First-principles data

We ran r²SCAN-D4//ωB97X-D3(BJ) on the gas-phase ligand-exchange reaction PtHCl(CO)2 + SiH4 → PtH2(CO)2 + SiH3Cl (remark: not checked against measurements) and found that its enthalpy change at 298 K from the separated reactants to the singlet activated complex of step 2 of 2 is 76.3 kJ mol⁻¹.
We ran harmonic transition-state theory on r²SCAN+rVV10//rev-vdW-DF2 on the reaction Ta(CH3)3Cl2* → Ta(CH2)(CH3)2Cl2* + H* on Al-terminated Al3Ta(110) precovered with 7.2 CH3 per nm² (1.4 nm² cell) (remark: the same calculation in rev-vdW-DF2 missed its lab check on clean surfaces' barriers; the layer has a lower arrangement that the search missed; a lower path may have been missed; may be too fast, as any rise to the separated fragments isn't counted) and found that its base-10 logarithm of the forward reaction rate constant in s⁻¹ at 200 °C is -5.5, its base-10 logarithm of the forward reaction rate constant in s⁻¹ at 300 °C is -2.5, its base-10 logarithm of the forward reaction rate constant in s⁻¹ at 400 °C is -0.4 and its common logarithm of the reaction probability per surface collision from the gas phase at 300 °C, layer blocking not included is -16.2.
We ran PW6B95-D3(BJ)//ωB97X-D3(BJ) on the gas-phase ligand-exchange reaction Zr(CH3)Cl3 + Al(CH3)3 → Zr(CH3)2Cl2 + Al(CH3)2Cl (remark: not checked against measurements) and found that its enthalpy change of the reaction at 298 K is 26.7 kJ mol⁻¹.
When the hafnium–hydrogen complex (Hf_La–H_i) in hexagonal lanthanum sesquioxide (charge -1, spin 1/2, about Cs symmetry, nucleus: La with 7 O at 2.34 to 2.76 Å, 3.75 Å from the atom with the most spin) is calculated with r²SCAN on HSE06 geometries (remark: hardly checked against measurements for such a metal; a lower, rearranged state exists; the cell is far too small for this state; the orbital term is left out, and may be large; the isotropic part lacks core polarization), the ¹³⁹La Fermi contact hyperfine coupling is 17.7 MHz and the lanthanum-139 axial hyperfine parameter b (with A∥ = a + 2b) is 5.38 MHz.
When SiH2Cl adsorbed on Si-terminated NiSi2(111) precovered with 15.6 Si per nm² (1.15 nm² cell) is calculated with rev-vdW-DF2 (remark: the surface itself rearranges; the layer rearranges into a lower form than its reference), the sum of net atomic Bader charges over the adsorbate is 0.00 e, the ΔΦ_ads is -0.19 eV and the highest unscaled harmonic adsorbate frequency ω_max is 2164 cm-1.
When an O atom (bonded to 1 In, 1 Ga and 1 Zn; 3.85 Å from the defect) at an O vacancy (charge +2; the missing O was bonded to 1 In, 1 Ga and 1 Zn; nearest metals Ga at 1.9 Å, Zn at 2.0 Å, In at 2.6 Å, Ga at 3.3 Å and Ga at 3.3 Å) in non-crystalline In–Ga–Zn oxide with [In]:[Ga]:[Zn] = 2:1:2 is calculated with r2SCAN meta-GGA (remark: such values missed their lab check; a learned potential made the glass; includes a lasting rearrangement of the glass), the C_Q(¹⁷O) is 6.15 MHz and the asymmetry parameter of the nuclear quadrupole interaction is 0.50.
When the boron–fluorine complex (B_Si–F_O) in sinoite (disilicon dinitride oxide) (charge -1, spin 1/2, about C1 symmetry, nucleus: F with 1 Si at 1.69 Å, part of the defect, 1.69 Å from the atom with the most spin) is calculated with PBEsol on HSE06 geometries (remark: this charge is never the stable one; in a test radical the isotropic part was over 25% off the all-electron value), the Fermi contact hyperfine constant for ¹⁹F is 547 MHz and the axial component b of the fluorine-19 hyperfine interaction (A∥ = a_iso + 2b) is 171 MHz.
When the etch step (*Ge)2(*GeH)Ge(SH) + HCl(g) → (*Ge)2(*GeH)GeCl + H2S(g) (HCl replacing SH) on (100) face of germanium in the 2×1 reconstruction, with each dimer passivated by one SH and one H and SH confined to one side of the row (at the Ge that starts bonded to S at 2.27, Ge at 2.45, Ge at 2.46 and Ge at 2.51 Å, whose 2.27 Å bond breaks, 1.28 nm² cell) is calculated with HSE06-D3(BJ)//r²SCAN+rVV10 (remark: r2SCAN+rVV10 missed its lab check on barriers), the forward barrier from the adsorbed state is 0.88 eV, the transition-state energy relative to the separated reactants is 0.48 eV and the reverse activation energy relative to the adsorbed products is 0.87 eV.
We ran r²SCAN with HSE06 band edges on arsenic at the aluminum position in ordered In0.5Al0.5P [P-4m2] (remark: such peaks were too low in GaN) and found that its Eem (radiative e⁻ capture, initial charge +1) is 0.99 eV.
We ran r2SCAN meta-GGA on In on N's site in TaN [P-6m2] (remark: not checked against measurements; may not be converged with the cell's size) and found that its defect formation energy of dissolved In, chemical potentials set by bulk In and N2 is 13.85 eV.
When vacancy-mediated zirconium diffusion in dipalladium silicide (Pd2Si) [P-62m] (on Pd's site, paired with a vacancy of Pd, rich limits set by the pure elements or spontaneous vacancies, ignoring other compounds) is calculated with optB86b-vdW on r²SCAN geometries (remark: the same calculation in r2SCAN missed its lab check; the whole cell distorts, so it may depend on the cell's size; diffusion in real samples may be far faster), the diffusion activation energy at the equilibrium vacancy concentration under Pd-rich conditions is 2.97 eV and the diffusion activation energy at the equilibrium vacancy concentration under Si-rich conditions is 1.96 eV.
When the reaction Si-O + HBr → Si-Br + H-O of one molecule with one Si-O bond in vitreous La2Si2O7 (at one 1.66 Å bond picked as typical, with the attacked Si bonded to 4 O, and the leaving O to 2 Si at an angle of 118° to the bond) is calculated with rev-vdW-DF2 on r²SCAN+rVV10 geometries (remark: barely checked against measurements; a learned potential made the glass; other bonds change too; probably about 0.2 eV too low, to judge by coupled cluster on molecules; the search is unsure in glasses with a metal; the highest of 3 saddles; a higher saddle may lie on the way), the ΔE‡ (relative to the separated gas molecule and glass) is 2.09 eV.
We ran r²SCAN+rVV10 on the reaction O-AlEt2* + H2O2 → O-AlEt(OOH)* + C2H6 (co-reactant's ligand exchange; following O-H* + AlEt3 → O-AlEt2* + C2H6; the grafted Al is bonded to one O and one OH of the surface) on α-cristobalite SiO2(101) surface with 4.9 single silanol groups/nm² (1.63 nm² cell) (remark: not checked against measurements; includes a rearrangement of the surface) and found that its binding energy of the reactant to the surface (negative if bound) is -0.94 eV.
We ran rev-vdW-DF2 on the dissociation of adsorbed CH3CH2OH into adsorbed CH2CH2OH and H on Ir(111) with 1.9 preadsorbed Cp ligands per nm² (1.61 nm² cell) (remark: not checked against measurements; the layer has a lower arrangement that the search missed) and found that its ΔrE for separately adsorbed species is -0.15 eV.
We ran optB86b-vdW on r²SCAN geometries on vacancy-mediated iridium diffusion in tantalum disilicide (TaSi2) [P6_222] (on Ta's site, paired with a vacancy of Ta) (remark: not checked against measurements; an upper bound; a lower path may be missing; activation energies built on it missed their lab check) and found that its 3D migration barrier is 5.66 eV and its energy of the highest solute–vacancy exchange transition state above the lowest-energy solute–vacancy pair is 4.08 eV.
When the scandium–titanium complex (Sc_Si–Ti_Si) in 4H-carborundum (4H polytype, charge 0, spin 1/2, on the quasi-cubic site of Si and the quasi-cubic site of Si, about C1 symmetry, nucleus: Si with 4 C at 1.86 to 1.88 Å, 1.86 Å from the atom with the most spin, mean of 2 alike) is calculated with DD-PBE0 on HSE06 geometries (remark: the isotropic part lacks core polarization), the ²⁹Si Fermi contact term is 25.0 MHz and the ²⁹Si anisotropic hyperfine parameter b (with A∥ = a + 2b) is 0.48 MHz.
When initially bare Cu2O(111), after adsorbing 2.4 HCl per nm² (1.24 nm² cell) is calculated with r²SCAN+rVV10 (remark: a rebuilt layer, which a real surface needn't reach), the Q_Bader (mean) of added Cl bound to 1 Cu is -0.62 e and the mean Cl-Cu bond length for added chlorine bonded to 1 Cu is 2.101 angstrom.
When the second reaction intermediate for cleavage of the Si–N bond in SiF3-NHSiH3 (silicon nitride cluster model) by HF2⁻ in aqueous solution (4 further explicit waters, etchant at 1 mol/L, associative path; at this point: adduct) is calculated with ωB97M-V/SMD//B3LYP-D4, the Wiberg bond index of the Si–N bond to the leaving group is 0.58, the IAO partial charge of the central Si is 2.04 e and the partial charge on the leaving nitrogen from intrinsic atomic orbital analysis is -1.01 e.
When the reaction ScCp2* + H* → Sc(Cp)* + CpH* on Sc/Si-terminated ScSi(010) (axes c < a < b) is calculated with rev-vdW-DF2 (remark: this method missed its lab check; the path's real top is probably higher; only an estimate, as no saddle converged), the Ea relative to separately adsorbed reactants is 2.46 eV.
When the *Al(CH3CH(CH2)CH3)2 + *RuF5 → *Al(CH3CH(CH2)CH3)2F + *RuF4 step over the Al–Ru-terminated RuAl (110) facet is calculated with harmonic transition-state theory on r²SCAN+rVV10//rev-vdW-DF2 (remark: the same calculation in rev-vdW-DF2 missed its lab check on barriers; a lower minimum lies just before the saddle; the slab's lower magnetic state isn't used), the common logarithm of the rate constant of the forward reaction in s⁻¹ per site, at 200 °C and unit coverages is 9.4, the common logarithm of the rate constant of the forward reaction in s⁻¹ per site, at 300 °C and unit coverages is 10.1 and the common logarithm of the rate constant of the forward reaction in s⁻¹ per site, at 400 °C and unit coverages is 10.5.
We ran optB88-vdW//rev-vdW-DF2 on SiFN(CH3)2* decomposition to N(CH3)2* and SiF* over the Si-terminated (210) facet of HfSi (lattice parameters ordered b < c < a) (remark: not checked against measurements) and found that its ΔrE for separately adsorbed species is 0.74 eV.
We ran PBEsol on HSE06 geometries on Ni on Ge's site in rutile GeO2 [P42/mnm] (charge -1, spin 1/2, about D2h symmetry, nucleus: Ni with 6 O at 1.88 to 2.00 Å, part of the defect and with the most spin) (remark: transition-metal guests' couplings missed their lab check; the orbital term is left out, and may be large) and found that its b(⁶¹Ni) (A∥ = a_iso + 2b) is -69.8 MHz.
We ran DFT (PBEsol) on substitutional Cl on the Ni site at the coincidence-site interface of Si-terminated NiSi2(111) and Si-terminated 3C-SiC(111) (one solute atom per 1.13 nm², matched at 9:13 surface cells, rotated by 13.9°, SiC strained by 2.9% and 2.9%) (remark: the same calculation in r2SCAN missed its lab check; an idealized interface, with no sites tried inside the SiC; the conductor would break within itself first) and found that its Rice-Wang change in work of separation per solute atom, solute on the NiSi2 fracture surface (negative if embrittling) is -2.60 eV.
We ran r²SCAN+rVV10//rev-vdW-DF2 on the reaction N2H4* → 2 NH2* on Ru(10-15) precovered with 1.2 chd per nm² (1.69 nm² cell, chd: 1,3-cyclohexadiene) (remark: the same calculation in rev-vdW-DF2 missed its lab check on clean surfaces' barriers; the clean surface's cell may differ in width) and found that its transition-state energy relative to that on the clean surface, both referenced to the gas phase is 0.39 eV.
We ran HSE06+D3(BJ)//r²SCAN+rVV10 on a Re cluster of 6 atoms on the Si(111) surface, each top Si site bearing a single CH3 (lowest form found, unreacted with the surface) (remark: the same calculation in r2SCAN+rVV10 missed its lab check) and found that its binding energy per atom relative to free atoms (positive = bound) is 3.73 eV.
When Zr on Ga's site next to interstitial O in beta-Ga2O3 [C2/m] (in its lowest form at each charge) is calculated with HSE06 hybrid DFT (remark: the pair may not be bound; the supercell may bias an open shell's anisotropy; not checked against measurements), the minimum eigenvalue of the elastic dipole tensor P(q = +2), electron chemical potential at the VBM (positive for a defect that expands the host) is 14.3 eV, the P2 (principal elastic dipole components ordered P1 ≤ P2 ≤ P3, positive = expansive), q = +2, EF = E_VBM is 19.0 eV and the highest principal component of the elastic dipole tensor, P_max (charge state +2, Fermi level at the valence band maximum, positive for expansion of the host) is 22.7 eV.
We ran PBEsol on rescaled r²SCAN geometries on I bound to the Ti vacancy in titanium(IV) carbide (TiC) [Fm-3m] (remark: not checked against measurements; the small cell strains the interstitial, raising its energy; the lone vacancy reconstructs, with host C displaced off the lattice sites) and found that its log10 of the vacancy concentration per host atom required to trap 50% of the I at 100 °C is -71.5, its log10 of the vacancy concentration per host atom required to trap 50% of the I at 400 °C is -39.1 and its log10 of the vacancy concentration per host atom required to trap 50% of the I at 800 °C is -24.0.
We ran PBEsol ΔSCF on r²SCAN+rVV10 geometries on a Cl atom (bonded to W, and to Cu of the surface; one of 2 alike) of intact adsorbed WCl5 on adsorbate-free Cu (111) facet (coverage 1.14 per nm²) (remark: not checked against measurements; may be in another magnetic state) and found that its Cl 2p3/2 binding energy shift relative to Cl bonded to H in gas-phase HCl (work function of the adsorbate-free surface added) is -4.11 eV.
When the aqueous cleavage of the Si-O bond of Si(OSiH3)(OH)2-OSiH3 (a cluster model of SiO2) by water (2 further explicit waters, in pure water, associative path) is calculated with PBE0-D3(BJ)/SMD//B3LYP-D4 (remark: this method missed its lab check), the Gibbs energy change ΔG for forming the prereaction complex from the separated reactants at 25 °C is 10.6 kJ mol⁻¹, the Gibbs energy of activation Δ‡G for TS1 measured from the isolated reactants (formation of the Si-O bond, 25 °C) is 60.3 kJ mol⁻¹, the ΔG of the first intermediate (adduct) vs. separated reactants at 25 °C is 57.1 kJ mol⁻¹, the G(INT2, adduct) − G(separated reactants) at 25 °C is 86.5 kJ mol⁻¹ and the Gibbs free energy change from the separated reactants to the product complex at 25 °C is 24.5 kJ mol⁻¹.
We ran r2SCAN meta-GGA on interstitial H in amorphous In-Ti-O with an In/Ti atomic ratio of 5/1 (remark: a learned potential made the glass; not checked against measurements; the RPA puts such levels lower in energy; single trapped electrons weren't searched, and may be lower in hybrids; some of its traps are shallow in r2SCAN, and may ionise in a larger cell) and found that its standard deviation of the ε(+1/-1) transition level across defect sites is 0.23 eV and its SD of the (+1/-1) CTL over sites, with any downhill hop taken in both charge states is 0.23 eV.
We ran r²SCAN + T-matrix and Boltzmann transport on titanium at the gallium position in zinc-blende gallium monoarsenide (charge -1, 2 unpaired electrons, no free-carrier scattering) (remark: this method missed its lab check on dopants that give free carriers; the defect's scattering is probably a little low; leaves out scattering by the defect's spin or reorientation) and found that its concentration of defects at which the phonon thermal conductivity at 300 K falls by 10% is 1.9e+19 per cm³ and its concentration of defects at which the phonon thermal conductivity at 300 K falls by 50% is 3e+20 per cm³.
We ran transition-state theory on rev-vdW-DF2//r²SCAN+rVV10 on the ligand transfer O* + CF4 → O-CF3* + F*, which hands F to a top Hf atom (originally bonded to 5 O) on bare amorphous HfO2 (1.19 nm² cell) (remark: not checked against measurements; a lower path may exist; one patch of a glass that a learned potential made) and found that its log10 of the gas-surface reaction rate per open site in s⁻¹ at 1 Torr and 150 °C, gas phase as the initial state is -12.9, its log10 of the gas-surface reaction rate per open site in s⁻¹ at 1 Torr and 250 °C, gas phase as the initial state is -10.0, its log10 of the gas-surface reaction rate per open site in s⁻¹ at 1 Torr and 350 °C, gas phase as the initial state is -8.0, its log10 of the kinetic constant in s⁻¹ for the adsorbed molecule passing over the barrier at 150 °C is -5.6, its log10 of the kinetic constant in s⁻¹ for the adsorbed molecule passing over the barrier at 250 °C is -2.2 and its log10 of the kinetic constant in s⁻¹ for the adsorbed molecule passing over the barrier at 350 °C is 0.1.